First-principles data

Compound & Space group & System & Method & Remark & Result \\
\hline
surface reaction SiH2I2_ad → SiH2I_ad + I_ad on Si-terminated NbSi2(10-12) in the presence of 9.1 coadsorbed Cl per nm² & - & periodic surface cell of 1.53 square nanometres & harmonic transition-state theory on optB88-vdW//rev-vdW-DF2 & the same calculation in rev-vdW-DF2 missed its lab check on clean surfaces' barriers; the layer has a lower arrangement that the search missed; the surface itself rearranges; counts from the reactant's rearranged layer; the top may be too high, as its layer is in a higher form than the reactant's; the search may have missed a lower arrangement of the layer; may include a further rebuilding of the surface & log₁₀ of the reaction probability per gas-surface collision at 300 °C, without blocking by the layer -25.3 \\
diamond cubic Si & Fd-3m & Bi on Si's site next to Te on Si's site, charge 0, spin 1/2, about C3v symmetry, nucleus: Si with 4 Si at 2.35 to 2.36 Å, 5.72 Å from the atom with the most spin, mean of 6 alike & HSE & probably depends on the cell's size; the isotropic part lacks core polarization & ²⁹Si principal hyperfine coupling constant (smallest in magnitude) -21.2 MHz; middle principal silicon-29 HFC value by magnitude -21.2 MHz; largest-magnitude principal value of the ²⁹Si hyperfine tensor -22.2 MHz \\
hydroxylated α-Al2O3(0001) termination with 15.3 μ-OH/nm² & - & C atom (in C9H24N3Zr; bonded to 3 H and C; one of 3 alike) of the adsorbed product of the step O-H* + Zr(NEtMe)4 → O-Zr(NEtMe)3* + HNEtMe, θ = 0.73 nm⁻² & PBEsol ΔSCF on r²SCAN+rVV10 geometries & not checked against measurements; the product may have lower forms & C 1s chemical shift with respect to C bonded to 3 H and C in TEMAZ vapor -1.33 eV \\
a free-standing (110) film of 9 cation layers cut from rock salt (Fm-3m) GaN & - & bare & one-shot HSE06 on r²SCAN+rVV10 orbitals and geometries & not checked against measurements & ΔE_parent−wz with bulk wurtzite (P63mc) as reference 971.7 meV per cation \\
gaseous IrH(acac)Cl & - & acac: acetylacetonate & PBE0-D3(BJ)//ωB97X-D3(BJ) & - & S–T gap (E_triplet − E_singlet) 26.9 kJ mol⁻¹ \\
the reaction RhCl(CO)2* → RhCl(CO)* + CO* on Si-terminated MnP-type RhSi(011) (axes b < a < c) precovered with 7.6 CH3 per nm² & - & 1.58 nm² cell & rev-vdW-DF2 & this method missed its lab check on clean surfaces' barriers; the surface itself rearranges; the layer rearranges into a higher form than its reference, and a lower one may exist; the search may have missed a lower arrangement of the layer; the barrier may be far too high, as the top wasn't joined to the reactant; no saddle, as the path falls straight to the products & forward barrier on the proposed reaction coordinate, measured from the adsorbed reactant 0.44 eV \\
amorphous indium gallium oxide with an atomic In:Ga ratio of 2:1 & - & O atom (bonded to 3 In; 2.80 Å from the defect) at an O vacancy holding one H (charge +1; as H on metal; the missing O was bonded to 2 In and 1 Ga; nearest metals In at 1.9 Å, Ga at 2.0 Å, In at 2.5 Å, In at 3.4 Å and In at 3.4 Å) & r²SCAN & such values missed their lab check; a learned potential made the glass & ¹⁷O quadrupole coupling C_Q (eQV_zz/h) 5.01 MHz; asymmetry η_Q of the quadrupole coupling tensor 0.47 \\
oxygen-deficient HfO2 in the antipolar Pbca phase, with 3.12% of oxygen sites empty and no charge compensation & - & constrained to polar-phase (111) (ε_biaxial = 0%), own most stable orientation, Hf32O62 per cell & r²SCAN+rVV10 & not checked against measurements & energy difference from the polar Pca2_1 film, E − E_film(Pca2_1) -19.3 meV per formula unit \\
neutral F loss channel in DEA to gaseous TiF4(NH3) leaving TiF3(NH3)⁻ as a loosely bound complex & - & - & CCSD(T)//ωB97X-D3(BJ) & not checked against measurements; a ground state's spin is unsure & thermochemical reaction threshold ΔE(0 K) 5.38 eV \\
fluorinated m-HfO2(001) with 7.6 bridging F/nm² & - & surface Hf atom (bonded to 4 O and 2 F, and to N of the adsorbate; 0.9 Å below the adsorbate-free surface's top heavy atom; one of 2 alike) beside intact adsorbed Hf(NMe2)4, θ = 0.95 nm⁻² & HSE06 ΔSCF on r²SCAN+rVV10 geometries & its lab check passed, but had no case like this; one of several forms of this termination; the surface is metastable, as it has a lower form; its calibration, in a metal, may not carry over; less sure for a transition metal in a compound & E_B(Hf 4f7/2) (adsorbate-free surface E_vac = 0, calibrated to one experimental line) 22.53 eV \\
amorphous indium zinc oxide with an atomic In:Zn ratio of 1:1 & - & In atom (with a share of the trapped electrons; neighbours O at 2.08, 2.12, 2.47 and 2.56 Å; nearest metal Zn at 2.54 Å; 1.86 Å from the defect) at an O vacancy holding one H (charge -1; as H on metal; the missing O was bonded to 1 In and 2 Zn; nearest metals Zn at 1.7 Å, In at 1.9 Å, Zn at 2.0 Å, Zn at 3.1 Å and Zn at 3.4 Å) & r²SCAN ΔSCF & not checked against measurements; a learned potential made the glass; it may ionize in a larger cell; metals trap two of the electrons, and in HSE06 such forms are almost never as stable as charge +1; without the cell's charged background, about 0.2 eV higher per unit of positive charge & In 3d core-level binding energy shift relative to the In average in the defect-free film -0.68 eV \\
amorphous 2:3:1 indium-gallium-zinc oxide & - & O atom (bonded to 2 In, 1 Ga and 1 Zn; 3.82 Å from the defect) at interstitial H (charge -1; as a hydroxyl; nearest metals Ga at 2.3 Å, Ga at 2.4 Å, In at 2.7 Å, In at 2.8 Å and In at 3.0 Å) & HSE06 on r²SCAN geometries & such values missed their lab check; a learned potential made the glass; metals trap two of the electrons, and in HSE06 such forms are almost never as stable as charge +1; includes a lasting rearrangement of the glass & ¹⁷O quadrupole coupling C_Q (eQV_zz/h) -3.99 MHz \\
MgO & Fm-3m & titanium-vacancy pair (TiMg–VMg), q = -2, S = 1, near-C2v point group & PBEsol on HSE06 geometries & - & N↑ − N↓ summed over all Mg atoms 0.14 electrons; N↑ − N↓ summed over all O atoms 0.30 electrons; N↑ − N↓ summed over all Ti atoms 1.56 electrons \\
AlN & P63mc & Ti on Al's site at the perfect basal screw dislocation, Burgers vector 1/3⟨11-20⟩, line along ⟨11-20⟩, core structure: shuffle set, in the middle of a six-membered ring, one defect per 12.4 Å of line & HSE06 on r²SCAN geometries & the same calculation in r2SCAN missed its lab check in Si & E_b to the dislocation (q = +1, E_b > 0 attractive) 0.65 eV; E_b to the dislocation (q = 0, E_b > 0 attractive) 1.32 eV; E_b to the dislocation (q = -1, E_b > 0 attractive) 1.88 eV \\
substrate-free Hf0.5Zr0.5O2 film 6 cation layers thick, cut parallel to the (001) plane of the monoclinic P21/c crystal & - & Hf–Zr plane-alternated film, 2×1 periodicity, bare, 1 Ba_Hf and 1 V_O per cell of area 53 Å², dopants in the surface cation layer on the lower-vacuum-level side of the undoped film & r²SCAN+rVV10 & not checked against measurements; includes a lasting rearrangement of the host; the k-mesh can miss a band edge & surface ionization energy, face with the higher undoped-film vacuum level 7.94 eV; ionisation energy at the face with the lower vacuum level before doping 5.69 eV; electron affinity at the face with the higher vacuum level before doping 4.24 eV; EA, face with the lower undoped vacuum level 1.99 eV; calculated bandgap (counting any surface states) 3.70 eV \\
Nb2O5 in non-crystalline form & - & reaction Nb-O + CH3OH → Nb-OCH3 + H-O of one molecule with one Nb-O bond, in the product state after cleavage of one typical Nb–O bond (length 2.05 Å, Nb–O–Nb angle 110°, Nb center bound to 7 O, departing O to 2 Nb) & r²SCAN+rVV10 & a learned potential made the glass; other bonds change too; the attacked bond doesn't fully break & Nb–O distance (attacked atom to leaving atom) 2.13 angstrom; d(Nb–O) between the attacked atom and the O from the molecule 2.36 angstrom; distance between the attacking molecule's oxygen and the transferring hydrogen 2.75 angstrom; leaving O–transferred H separation 0.99 angstrom \\
SiO2 on Si(001) & - & Si dangling bond (backed by three Si, a centre of the Pb family) near the interface, 0.9 Å into the Si from interface 1, total charge 0, reaction: Si-H + H2O → Si-OH + H2 & RPBE & one path at one site in one model; the reactants have a lower arrangement; not checked against measurements & E_a (forward) 1.13 eV; ΔE_rxn -0.76 eV \\
CH3 on Se's site in free-standing monolayer 2H-MoSe2 & - & - & r²SCAN+rVV10 & the same atoms are lower as another defect; not checked against measurements & formation energy when neutral (from graphite, H2 gas and solid Se) 2.79 eV \\
In3AlAs4 & P-43m & potassium replacing indium (KIn), ordered alloy, chemical potentials referenced to the elemental phases & r²SCAN+rVV10 with HSE06 band edges + a polaron self-interaction correction & not converged with the cell's size; not checked against measurements & formation energy with the Fermi level at midgap 2.59 eV; equilibrium charge state for a mid-gap Fermi level -1 e \\
gas-phase reaction Ru(EtCp)(dmpd) + Si(NH2)4 → Ru(dmpd)(NH2) + Si(NH2)3(cyclo[C(CH2CH3)CHCHCHCH]) & - & second reactant: a molecular model of an amino group; surface modeled: silicon nitride; dmpd: 2,4-dimethylpentadienyl & ωB97X-D3(BJ) & - & distance between the Ru and C atoms of the reacting bond in the first reactant 2.18 angstrom; Mayer bond order (MBO) of the reactive Ru–C bond in the first reactant 2.23; q_Hirshfeld(Ru) in the first reactant 0.34 e; internuclear distance of the reacting Si–N bond in the second reactant 1.72 angstrom; Mayer bond order in reactant 2 of the Si–N bond involved in the reaction 1.18; silicon partial charge in reactant 2 (Hirshfeld scheme) 0.46 e \\
TS of the oxidative addition PtCl2(CO)(g) + SiHCl3(g) → PtH(SiCl3)Cl2(CO)(g) & - & reaction path with spin multiplicity 1 & ωB97X-D3(BJ) & - & Si···H separation in the bond undergoing cleavage 1.49 angstrom; Si-H Mayer bond order (breaking bond) 0.84; length of the developing platinum–silicon bond 2.95 angstrom; Mayer's bond order for the nascent platinum-silicon bond 0.06; length of the developing platinum–hydrogen bond 2.09 angstrom; Mayer's bond order for the nascent platinum-hydrogen bond 0.11 \\
amorphous indium zinc oxide with an atomic In:Zn ratio of 5:1 & - & In atom (bonded to 6 O; 2.62 Å from the defect) at interstitial H (charge +1; as a hydroxyl; nearest metals In at 2.6 Å, In at 2.6 Å, In at 2.6 Å, In at 2.8 Å and Zn at 2.8 Å) & r²SCAN & such values missed their lab check, which had only other elements; a learned potential made the glass; includes a lasting rearrangement of the glass & QCC C_Q for In-115 -181 MHz; asymmetry η_Q of the quadrupole coupling tensor 0.80 \\
bare Ir(111) & - & band of the antisymmetric C-H stretch of CH3 bonded to Al and Ir (the higher in wavenumber of 2 such; one mode per cell) at the reacting site before the step Cl* + AlMe2* → AlMe2Cl (earlier: AlMe2Cl monomer dissociates at its bond to Cl), 1.0 nm² cell & rev-vdW-DF2 & not checked against measurements & surface-normal component of the infrared intensity per cell 0.0 km/mol \\
free-standing (101) slab of polar orthorhombic (Pca21) ZrO2 with 8 cation layers & - & c is the polar axis, O adatoms bound as peroxide, 1 per 37 Å² on each surface & r²SCAN+rVV10 & not checked against measurements; it may have no barrier to the lower form; only metastable & cation layer 1–2 spacing (numbering from the +P face) 1.746 angstrom; cation layer 2–3 spacing (numbering from the +P face) 1.899 angstrom; cation layer 3–4 spacing (numbering from the +P face) 1.876 angstrom; cation layer 4–5 spacing (numbering from the +P face) 1.838 angstrom; cation layer 5–6 spacing (numbering from the +P face) 1.885 angstrom; cation layer 6–7 spacing (numbering from the +P face) 1.944 angstrom \\